DFT results

Q: What does DFT (r2SCAN) give for w-Al₀.₇₅Sc₀.₂₅N:B with B at 4.17% of cation sites (zero pressure, one Al₃₄Sc₁₂B₂N₄₈ SQS, single-domain state) (remark: not checked against measurements)?
A: The second-order elastic constant C11 is 331 GPa, the second-order elastic constant C12 is 148 GPa, the second-order elastic constant C13 is 130 GPa, the second-order elastic constant C33 is 251 GPa and the second-order elastic constant C44 is 107 GPa.

Task: estimate the hybrid DFT (HSE06) result for (Mg, Zr)-codoped wurtzite AlN (12.5% and 12.5% of cation sites, respectively) with consecutive basal planes filled in turn by the dopants (unstrained single-domain Al₃₆Mg₆Zr₆N₄₈ supercell) (remark: not checked against measurements).
Answer: second-order elastic constant C11 333 GPa, second-order elastic constant C12 122 GPa, second-order elastic constant C13 113 GPa, second-order elastic constant C33 313 GPa and second-order elastic constant C44 76 GPa

Task: estimate the DFT (PBEsol) result for wurtzite AlN with Sc on 16.7% of the cation sites, with the dopants filling adjacent basal planes in turn (stress-free, Al40Sc8N48 cell, single domain).
Answer: second-order elastic constant C11 331 GPa, second-order elastic constant C12 130 GPa, second-order elastic constant C13 119 GPa, second-order elastic constant C33 291 GPa and second-order elastic constant C44 87 GPa

Task: estimate the hybrid DFT (HSE06) result for wurtzite-type GaN with Sc substituting 41.7% of the cations in c-axis-oriented columns (unstrained single-domain Ga₂₈Sc₂₀N₄₈ supercell) (remark: not checked against measurements).
Answer: second-order elastic constant C11 282 GPa, second-order elastic constant C12 143 GPa, second-order elastic constant C13 124 GPa, second-order elastic constant C33 220 GPa and second-order elastic constant C44 82 GPa